Calculated properties

| Compound | Symmetry | Functional | Real dielectric function ε1(633 nm) | ε2 at 633 nm |
|---|---|---|---|---|
| CaAgGa | Imm2, no. 44 | r2SCAN | -6.2 | 21 |
| Au2Bi3 | C2/c, no. 15 | r²SCAN+rVV10 | -21 | 20 |